Simulation summary

crystal; space group; system; functional; remark; result; measured
Pd-Ni compound Pd4Ni3; R-3m; AFM, alternating (11-20) planes; PW91; doubtful; density of states within about 0.4 eV of the Fermi level 1.716 states/eV per atom; -
L12 NiPt3; Pm-3m; -; r²SCAN; -; "density of states within about 0.4 eV of the Fermi level 1.201 states/eV per atom; largest spin moment on one atom 1.066 μB"; -
CuNiSe2 (copper nickel selenide); P3m1; -; LDA; -; density of states within about 0.4 eV of the Fermi level 0.564 states/eV per atom; -
Fe; I4/mmm; +1.12% shear strain between [110] and [001]; PBE; -; "density of states within about 0.4 eV of the Fermi level 1.269 states/eV per atom; largest spin moment on one atom 1.571 μB; energy relative to the unstrained cell 0.744 meV/atom; shear stress 1.849 GPa"; unstrained Fe (γ (fcc)): ordered moment 0.7 μB (for Fe, precipitates in fcc copper, 1.5-4.6 K, neutron diffraction)